DFT results

Task: estimate the PET-MAD-S 1.6 (machine-learned potential) result for Cd2Zr3O8 (cadmium zirconium oxide) (C2/m, no. 12) (ε_biax = +1% in the (010) plane).
Answer: cell volume per atom 14.3 Å³/atom

Q: What does HSE12 give for the Nb-Au compound Nb3Au (P4/nmm, no. 129) (lattice fixed to that of Nb3Cu)?
A: The electronic DOS in a window of about ±0.2 eV centered on the Fermi energy is 0.600 states/eV per atom.